Computed values

With HSE06 (relaxed in HSE06), we obtain for F on O's site in amorphous In-Ga-Zn oxide (In:Ga:Zn = 1:3:2) (at an O site originally bonded to Ga at 1.85 Å, In at 2.06 Å, In at 2.12 Å, Zn at 2.47 Å, Fermi level at the conduction band minimum, against ½F2 and ½O2) (remark: a learned potential made the glass; not checked against measurements; one site in one model; the ion has left its site, so it's more like an interstitial near a neutral vacancy) an E_form, charge state -1 of 0.60 eV. With scalar-relativistic r²SCAN, we obtain for the Ca + Se system (two neutral atoms in free space) (energetically lowest electronic state obtained) a HOMO eigenvalue at an interatomic distance of 1.2 Å of -2.55 eV, a HOMO eigenvalue at an interatomic distance of 1.3 Å of -3.14 eV, a HOMO eigenvalue at an interatomic distance of 1.4 Å of -3.03 eV, a HOMO eigenvalue at an interatomic distance of 1.5 Å of -3.12 eV, a HOMO eigenvalue at an interatomic distance of 1.6 Å of -3.17 eV and a HOMO eigenvalue at an interatomic distance of 1.8 Å of -3.75 eV. Calculations on CaNi2Ge2 (I4/mmm) (r2SCAN structure) with r²SCAN + spin-orbit coupling + Boltzmann transport with a constant mean free path (remark: the same calculation in r2SCAN missed its lab check) yield a Hall carrier density at 295 K from the absolute value of the average Hall coefficient of 14.5 ×10²² cm⁻³ and a μ_Hall/ℓ (T = 295 K, MFP ℓ in nm) of 0.439 cm²/(V s). With r²SCAN ΔSCF on r²SCAN+rVV10 geometries, we obtain for an N atom (bonded to 2 C and Zr) of intact adsorbed Zr(NMe2)4 on bare Mo(110) (coverage 0.89 per nm²) (remark: not checked against measurements) an initial-state part of the N 1s shift (relative to N bonded to 2 C and Zr in gaseous Zr(NMe2)4, after adding the adsorbate-free surface's work function) of 1.63 eV. With r²SCAN+rVV10//rev-vdW-DF2, we obtain for AlH(CH3)2I adsorbed on Al-terminated γ-TiAl(110) (remark: the same calculation in rev-vdW-DF2 missed its lab check; an adsorbate has partly split; some starts fell apart, so it may be short-lived; the slab's lower magnetic state isn't used) a formation energy ΔE_f with respect to solid aluminum and gaseous CH4, HI and H2 of -1.31 eV. Calculations on an O atom (bonded to 4 In; 2.73 Å from the defect) at interstitial H (charge -1; as a hydroxyl; nearest metals Zn at 2.4 Å, Ga at 2.5 Å, In at 2.6 Å, In at 2.7 Å and In at 2.8 Å) in a-InGaZnO (In:Ga:Zn = 5:1:3) with LAK on r²SCAN geometries (remark: such values missed their lab check; a learned potential made the glass; metals trap two of the electrons, and in HSE06 such forms are almost never as stable as charge +1) yield a NQCC C_Q for ¹⁷O of -2.17 MHz. Calculations on a S substitutional on N in sinoite (disilicon dinitride oxide) with r²SCAN with HSE06 band edges (remark: a charge may not be stable; the host's gap may be too narrow; the carriers probably lie mostly on the host's atoms; this method missed its lab check) yield a charge-state transition level (1−/2−) referenced to the VBM of 5.59 eV and a charge-state transition level (1−/2−) under the CBM of 1.02 eV. With DFT-r2SCAN, we obtain for Cl bound to the Rh vacancy in rhodium aluminide (Pm-3m) (Cl coordinated by 8 Al and 5 Rh) an energy quantum of the softest of the three localised chlorine vibrations with the host held fixed of 18 meV, a Cl vibrational energy ħω (middle of three modes, frozen host lattice) of 19 meV and a highest Cl vibrational frequency ħω in the rigid-lattice approximation of 19 meV.